AlBaF₆Li (P312, #149) was studied in DD-RSH-CAM, where its computed maximum bandgap in the neighbourhood of the Fermi energy equals 13.47 eV and its computed energy gap between occupied and unoccupied states equals 13.47 eV.
The neutral Se self-interstitial in CuSe₇SiY₃ (P6₃, #173) (24-atom supercell) was studied in r2SCANh, where its computed maximum bandgap in the neighbourhood of the Fermi energy equals 2.165 eV and its computed energy gap between occupied and unoccupied states equals 2.165 eV.
Within HSE06, a neutral Se-on-Zn antisite (site 5 of 5) in MgS₄Se₂Zn₅ (Cm, #8) (24-atom supercell) is found to have a computed maximum bandgap in the neighbourhood of the Fermi energy of 1.355 eV and a computed energy gap between occupied and unoccupied states of 1.355 eV.
InGa2Al3Sb6 (Pm) was studied in HISS, where its computed maximum bandgap in the neighbourhood of the Fermi energy equals 1.663 eV and its computed energy gap between occupied and unoccupied states equals 1.663 eV.